Simulation summary

MoRu3(20-21) surface (space group #194) | r2SCAN meta-GGA | surface energy per unit area: 2.95 J/m^2
Sc2Be2C2S(10-11) surface (space group #194) | r2SCAN meta-GGA (remark: may be polar) | surface energy per unit area: 1.53 J/m^2
ordered BiSbTe0.5Se2.5(001) surface (space group #2) | r2SCAN+rVV10 | surface energy per unit area: 0.13 J/m^2
chromium sulfide chloride(101) surface (space group #88) | r2SCAN+rVV10 | surface energy per unit area: 0.56 J/m^2
Fe3RhO6(20-1) surface (space group #8) | r2SCAN+U (remark: may be polar) | surface energy per unit area: 0.98 J/m^2
chalcopyrite silver gallium selenide(101) surface (space group #122) | r2SCAN meta-GGA | surface energy per unit area: 0.36 J/m^2
Ac2MgAgSbAs2(01-15) surface (space group #160) | r2SCAN+rVV10 (remark: may be polar) | surface energy per unit area: 0.68 J/m^2
Sc4MgMn(110) surface (space group #216) | r2SCAN meta-GGA | surface energy per unit area: 1.18 J/m^2
MnPdPt(001) surface (space group #139) | r2SCAN meta-GGA | surface energy per unit area: 1.68 J/m^2
Rb2SrTc2O5F2 (space group I4/mmm), (001) surface | r2SCAN meta-GGA | surface energy per unit area: 0.12 J/m^2
Nb3Ni(100) surface (space group #223), NSP calculation | r2SCAN meta-GGA | surface energy per unit area: 2.57 J/m^2
Fe6CoPt(210) surface (space group #200) | r2SCAN meta-GGA | surface energy per unit area: 2.30 J/m^2
GdCuZn2Cr8S16(10-17) surface (space group #160) | r2SCAN meta-GGA (remark: may be polar) | surface energy per unit area: 0.83 J/m^2
CaMnZnP2(101) surface (space group #10) | r2SCAN meta-GGA | surface energy per unit area: 0.87 J/m^2
BaCoPd4(30-31) surface (space group #187) | DFT (PBEsol) | surface energy per unit area: 1.34 J/m^2
Al3VO7(11-23) surface (space group #160) | r2SCAN meta-GGA (remark: may be polar) | surface energy per unit area: 1.49 J/m^2
ZrMn4Si2(100) surface (space group #136) | r2SCAN meta-GGA | surface energy per unit area: 2.09 J/m^2
Cs8CrO5(N3)3F(101) surface (space group #1), NSP calculation | r2SCAN+rVV10 (remark: perhaps lowered by a distortion) | surface energy per unit area: 0.26 J/m^2
NaHg6InSi4O4F24(11-1) surface (space group #5) | r2SCAN meta-GGA | surface energy per unit area: 0.36 J/m^2
Ti3Mn2Si3 (space group P63/mcm), (21-30) surface | r2SCAN meta-GGA | surface energy per unit area: 2.34 J/m^2
CeMnFeB6 (space group Imm2), (112) surface | r2SCAN meta-GGA | surface energy per unit area: 2.57 J/m^2
Sc2Cr3S12(11-1) surface (space group #12) | r2SCAN meta-GGA | surface energy per unit area: 0.43 J/m^2
TiMnRu2Si2 (space group P-3m1), (10-12) surface, no spin | DFT (PBEsol) | surface energy per unit area: 2.73 J/m^2
Ti3Nb2Fe3Ru2Sb5(100) surface (space group #44) | DFT (PBEsol) | surface energy per unit area: 1.82 J/m^2
Zr2Ti6CrMn6Fe9(01-12) surface (space group #166) | r2SCAN meta-GGA | surface energy per unit area: 2.30 J/m^2
Ta9Ir2Cu(20-21) surface (space group #165) | r2SCAN meta-GGA | surface energy per unit area: 3.02 J/m^2
InGaGe2Te (space group Imma), (107) surface | r2SCAN+rVV10 | surface energy per unit area: 0.75 J/m^2
NaLiHgGe(010) surface (space group #11) | r2SCAN+rVV10 (remark: perhaps lowered by a distortion) | surface energy per unit area: 0.55 J/m^2
NiZnP2(11-21) surface (space group #164), NSP calculation | r2SCAN meta-GGA | surface energy per unit area: 0.70 J/m^2
WFe2 Laves phase(0001) surface | r2SCAN meta-GGA | surface energy per unit area: 2.96 J/m^2
Mn2NbSb(001) surface (space group #139) | r2SCAN meta-GGA | surface energy per unit area: 1.18 J/m^2
KYO2(0001) surface (space group #166) | r2SCAN+rVV10 | surface energy per unit area: 0.92 J/m^2